DFT results

At the DFT-PBEsol level, ZrSi₂O₆ (#21) (biaxial ε∥ = -3%, (100) plane) shows an electron effective mass m* of 0.60 mₑ.

At the DFT-PBEsol level, GeSSe (C2) (C2 order) shows an electron effective mass m* of 0.61 mₑ.

At the DFT-r2SCAN level, ordered InP₀.₇₅As₀.₂₅ (#25) shows an electron effective mass m* of 0.06 mₑ.

According to DFT-PBEsol, YNbO4 (P21) (-2% biaxial strain in the (001) plane) has an electron effective mass m* of 1.51 mₑ.

At the DFT-PBE level, wurtzite aluminum nitride (#186) (uniaxial strain ∥ [112̄0]: +3%, transverse dimensions constant) shows an electron effective mass m* of 0.29 mₑ.

According to DFT-PBE, NaHHf₂O₅ (#8) has an electron effective mass m* of 0.62 mₑ.

According to DFT-PBE, MgZnO2 (Cm) (-2.4% uniaxial strain along [010]) has an electron effective mass m* of 0.26 mₑ.

According to PBE+D3(BJ), As₂Sb₂S₃Se₃ (#160) (at 1 GPa) has an electron effective mass m* of 0.55 mₑ.

According to DFT-PBE, KScHg₂F₈ (#8) has an electron effective mass m* of 0.84 mₑ.

According to DFT-PBE, Cu₂InGaS₄ (#82) has an electron effective mass m* of 0.07 mₑ.

At the DFT-PBEsol level, Ba₂S₃ (#109) (uniaxial strain ∥ [001]: +4.5%, transverse dimensions constant) shows an electron effective mass m* of 0.63 mₑ.

According to optB88-vdW, SrPbF4 (P4/nmm) (on the lattice of BaPbF4) has an electron effective mass m* of 0.66 mₑ.

According to DFT-PBEsol, Pb₂ZrGeN₄ (#8) has an electron effective mass m* of 0.50 mₑ.

According to DFT-r2SCAN, Ba₂ZrPbO₆ (#87) (biaxial ε∥ = +0.8%, (001) plane) has an electron effective mass m* of 0.37 mₑ.

At the DFT-PBEsol level, LaYSc₂O₆ (#121) shows an electron effective mass m* of 0.97 mₑ.

According to SCAN, HfZrS4 (Pc) (on the lattice of HfTiS4) has an electron effective mass m* of 0.57 mₑ.